First-principles data

We ran MACE-MPA-0 (machine-learned potential) on orthorhombic barium orthogermanate (Ama2) and found that its volume is 18.7 Å³ per atom.
When monoclinic Br$_{2}$Cl$_{4}$KMgSb (C2) is calculated with HSE06, the energy of formation is -1.47 eV per atom.